{"compound": "4H-carborundum", "space_group": "No. 186", "system": "Sc-for-C substitution (ScC), 4H crystal, +1 charged defects at 1E20 cm^-3, Sc relaxes away from the C h-site, interstitial-like with an adjacent vacancy, no scattering by free electrons or holes", "method": "r2SCAN + T-matrix and Boltzmann transport", "remark": "this method missed its lab check on dopants that give free carriers; the defect's scattering is probably a little low", "lattice thermal conductivity at 300 K (perpendicular to c) [W/(m K)]": 181, "lattice thermal conductivity at 300 K (along c) [W/(m K)]": 163}